When tetragonal Zn$_2$Y$_6$Ga$_3$Si (space group I4mm, tetragonal) (on the lattice of Mg2Y6Ga3Si) is calculated with HSE06, the density of states within about 0.4 eV of the Fermi level is 0.439 states/eV per atom.
When tetragonal Ir$_4$Ni (space group I4/m, tetragonal) is calculated with r2SCAN+rVV10, the density of states within about 0.4 eV of the Fermi level is 1.131 states/eV per atom.
When tetragonal La$_4$Pb$_3$GeO$_4$ (space group I4mm, tetragonal) is calculated with PBEsol (remark: doubtful), the density of states within about 0.4 eV of the Fermi level is 0.321 states/eV per atom.
When Nb5VC6 (space group P-3m1) is calculated with HSEsol, the density of states within about 0.4 eV of the Fermi level is 0.320 states/eV per atom.
We ran HISS on orthorhombic Ba$_6$Na$_2$CdIn$_3$ (space group Immm, orthorhombic) and found that its density of states within about 0.4 eV of the Fermi level is 0.751 states/eV per atom.
We ran PBEsol on monoclinic In$_2$Sc$_3$P$_3$N$_2$ (space group C2/m, monoclinic) and found that its density of states within about 0.4 eV of the Fermi level is 0.163 states/eV per atom.
We ran TM on monoclinic La$_6$Sb$_3$Se$_2$S (space group C2/m, monoclinic) (+3% uniaxial strain along [010]) and found that its density of states within about 0.4 eV of the Fermi level is 0.454 states/eV per atom, its energy relative to the unstrained cell is 12.22 meV/atom and its uniaxial stress, positive in tension is 4.110 GPa.
When hexagonal HfNbN$_2$ (space group P-6m2, hexagonal) (3 + 3 superlattice) is calculated with r2SCAN+SOC, the density of states within about 0.4 eV of the Fermi level is 0.289 states/eV per atom.
When orthorhombic WSbO$_4$ (space group Pnc2, orthorhombic) is calculated with HSE06, the density of states within about 0.4 eV of the Fermi level is 0.236 states/eV per atom.
When MgY2In (space group Immm) is calculated with HSE06, the density of states within about 0.4 eV of the Fermi level is 0.526 states/eV per atom and the highest zone-centre vibration of the computed cell is 230.5 cm⁻¹.
We ran WC+SOC on cubic ZrTe$_2$ (zirconium ditelluride) (space group Fd-3m, cubic) (on the lattice of TiTe2) and found that its density of states within about 0.4 eV of the Fermi level is 0.345 states/eV per atom.
We ran r2SCAN on triclinic PtTe$_5$ (space group P-1, triclinic) and found that its density of states within about 0.4 eV of the Fermi level is 0.361 states/eV per atom.
When tetragonal MoNi$_3$Al$_2$ (space group P4/mmm, tetragonal) is calculated with r2SCAN, the density of states within about 0.4 eV of the Fermi level is 0.655 states/eV per atom.
We ran LDA on In4KPb2Rb3Sn2 (space group I4mm) (remark: doubtful) and found that its density of states within about 0.4 eV of the Fermi level is 0.303 states/eV per atom.
When trigonal SnSi$_{11}$ (space group P3m1, trigonal) is calculated with optB88-vdW, the density of states within about 0.4 eV of the Fermi level is 0.102 states/eV per atom.
When tetragonal MgLaY (space group I4mm, tetragonal) is calculated with PBEsol, the density of states within about 0.4 eV of the Fermi level is 1.173 states/eV per atom, the shear modulus (Hill average) is 24.47 GPa, the Young's modulus (Hill average) is 60.17 GPa, the highest zone-centre vibration of the computed cell is 219.0 cm⁻¹, the energy of mixing from MgLa2 and MgY2 in the P4/mmm structure is -1.262 meV/atom and the Poisson's ratio (Hill average) is 0.230.
When hexagonal SrCu$_2$Al$_9$ (space group P6/mmm, hexagonal) is calculated with PBEsol, the density of states within about 0.4 eV of the Fermi level is 0.407 states/eV per atom.
When tetragonal Nb$_2$Te (space group P4/nmm, tetragonal) is calculated with HSE06+D3(BJ), the density of states within about 0.4 eV of the Fermi level is 0.465 states/eV per atom.
When hexagonal Ta$_5$MoN$_6$ (space group P-62m, hexagonal) is calculated with HSE06, the density of states within about 0.4 eV of the Fermi level is 0.173 states/eV per atom.
When Ti3CoPt2Ge3 (space group R32) is calculated with LDA, the density of states within about 0.4 eV of the Fermi level is 0.680 states/eV per atom.
When MgY2ScN (space group P4/mmm) is calculated with HSE06, the density of states within about 0.4 eV of the Fermi level is 0.455 states/eV per atom.
When orthorhombic La$_2$Ag$_4$ZnIn$_3$ (space group Amm2, orthorhombic) is calculated with PBEsol, the density of states within about 0.4 eV of the Fermi level is 0.675 states/eV per atom and the highest zone-centre vibration of the computed cell is 229.9 cm⁻¹.
When monoclinic Ca$_4$LaY$_3$Zn$_4$ (space group Cm, monoclinic) is calculated with LDA, the density of states within about 0.4 eV of the Fermi level is 0.993 states/eV per atom.
When triclinic Pd$_6$Cu$_2$AgZn$_3$ (space group P-1, triclinic) is calculated with PBEsol, the density of states within about 0.4 eV of the Fermi level is 0.450 states/eV per atom, the shear modulus (Hill average) is 49.46 GPa, the Young's modulus (Hill average) is 135.0 GPa, the highest zone-centre vibration of the computed cell is 242.7 cm⁻¹, the energy of mixing from Pd2CuZn and Pd2AgZn in the C2/m structure is 5.011 meV/atom and the Poisson's ratio (Hill average) is 0.365.